{"compound": "PdV₂N", "space_group": "Pmmn, orthorhombic", "method": "DFT-r2SCAN", "modulus of elasticity in shear [GPa]": 98.4, "Young's modulus of elasticity [GPa]": 255, "transverse contraction ratio": 0.30, "D_calc [g/cm3]": 7.99, "incompressibility K [GPa]": 209, "A^U": 0.60}
{"compound": "Nb2RuPt6", "space_group": "C2/m", "method": "DFT-r2SCAN", "V/N [Å^3/atom]": 15.5}
{"compound": "SnMgTeO₆", "space_group": "P321, trigonal", "method": "DFT-r2SCAN", "Te–O nearest-neighbor distance [Å]": 1.91, "Sn–O nearest-neighbor distance [Å]": 2.04, "Mg–O nearest-neighbor distance [Å]": 2.07}
{"compound": "C₂₀H₁₄N₂O₂", "space_group": "P2₁/c, monoclinic", "method": "r2SCAN+rVV10 shifted to the HSE06 gap", "principal refractive index at 589 nm (43° from a)": 2.09, "index of refraction for b-polarized light (589 nm)": 2.10, "principal index of refraction at λ = 589 nm with vibration direction 37° from c": 2.67}
{"compound": "InPtRh₂", "space_group": "I4̄m2, tetragonal", "method": "r2SCAN+SOC", "magneto-crystalline anisotropy energy density K_MCA [MJ/m³]": -6.32, "MAE [meV per magnetic atom]": -1.2, "spin magnetization [T]": 0.23}
{"compound": "Bi₂NiHf₆", "space_group": "P6̄2m, hexagonal", "method": "DFT-r2SCAN", "mean Bader effective charge QB of Hf [e]": 0.91, "mean Bader effective charge QB of Ni [e]": -2.11, "mean Bader effective charge QB of Bi [e]": -1.66}
{"compound": "CuNi₁₄W", "space_group": "P4/mmm, tetragonal", "method": "DFT-r2SCAN", "magnetisation μ0M [T]": 0.48, "spin polarization of the density of states at the Fermi level [%]": -69}
{"compound": "TaCuS₂", "space_group": "P6₃mc, hexagonal", "method": "DFT-r2SCAN", "mean Bader effective charge QB of Cu [e]": 0.53, "mean Bader effective charge QB of Ta [e]": 1.59, "mean Bader effective charge QB of S [e]": -1.06}
{"compound": "Cu₂Mg₆Sr", "space_group": "P4/mmm, tetragonal", "method": "DFT-r2SCAN", "plasma frequency [eV]": 6.31, "rms electron group velocity at EF [×10⁵ m/s]": 8.93, "product of electrical resistivity ρ and carrier mean free path λ [×10⁻¹⁶ Ω m²]": 11.5, "lowest plasma frequency ωp [eV]": 5.47, "plasma frequency along the direction where it is highest [eV]": 6.69, "resistivity–mean free path product along the best axis [×10⁻¹⁶ Ω m²]": 10.2}
{"compound": "BaHf2F11", "space_group": "Ibam", "method": "DFT-r2SCAN", "V/N [Å^3/atom]": 17.7}
{"compound": "ThGe2", "space_group": "Cmcm", "method": "DFT-r2SCAN", "mean Bader effective charge QB of Th [e]": 1.67, "mean Bader effective charge QB of Ge [e]": -0.84}
{"compound": "Pd₂Mg₄Ca", "space_group": "P4₂/mnm, tetragonal", "method": "DFT-r2SCAN", "plasma frequency [eV]": 5.53, "rms electron group velocity at EF [×10⁵ m/s]": 7.66, "product of electrical resistivity ρ and carrier mean free path λ [×10⁻¹⁶ Ω m²]": 13.2, "lowest plasma frequency ωp [eV]": 5.25, "plasma frequency along the direction where it is highest [eV]": 6.06, "resistivity–mean free path product along the best axis [×10⁻¹⁶ Ω m²]": 11.2}